According to r2SCAN, the (100) surface plane of SrO2 (strontium dioxide) [Cmcm] (d_slab = 10.3 Å) has an ionisation energy of 4.25 eV.
According to HLE17, a two-dimensional crystal of SbSeO [C2] (thickness of 3 layers) has an ionisation energy of 6.41 eV.
According to HSE06, the (110) surface of HfV2O6 [C2/m] (9.7 Å film) has an ionisation energy of 6.62 eV.
According to r²SCAN+D3(BJ), a two-dimensional crystal of AlPSiS [P3m1] (thickness of 2 layers) (remark: doubtful) has an ionisation energy of 6.42 eV.
According to HSE06+D3, a two-dimensional crystal of MgBi2Te4 [R-3m] (1L nanosheet) has an ionisation energy of 5.49 eV.
According to SG4, the (010) surface plane of ScGaN2 [Cm] (d_slab = 5.1 Å) has an ionisation energy of 4.24 eV.
At the r²SCAN+rVV10 level, the (010) surface plane of CsPbAs [R3m] (d_slab = 19.6 Å) shows an ionisation energy of 2.86 eV.
At the r2SCAN level, the (100) surface plane of Rb2SiH5F [I4mm] (d_slab = 11.4 Å) shows an ionisation energy of 4.54 eV.
At the HISS level, the (311) surface plane of alpha-dilithium oxide (d_slab = 5.5 Å) shows an ionisation energy of 5.05 eV.
At the MS-PBEl level, the (100) surface plane of Pb4CdS5 [I4/m] (d_slab = 9.2 Å) shows an ionisation energy of 4.45 eV.
According to r²SCAN+rVV10, the (001) surface plane of CrBr2 (chromous bromide) [P4_2/mnm] (d_slab = 3.7 Å) has an ionisation energy of 5.52 eV.
According to PBEsol, the (11-20) surface of InGa3P3Sb [P3m1] (6.0 Å film) has an ionisation energy of 5.18 eV.